cubic Cu [Fm-3m], (111) cleavage with Bi replacing Cu atoms at the fracture plane, Bi areal density 9.04 nm⁻², i.e. 1 per 2 in-plane primitive cells, uncharged cell, interlayer spacing 2.06 Å at the cut | r2SCAN (remark: this method missed its lab check; the guests by themselves already part the crystal) | E$_{seg}$ per Bi atom (bulk → relaxed cleavage surface, negative values weaken cohesion) -1.51 eV | relative change in relaxed W$_{sep}$ vs. the pure crystal -69.6 %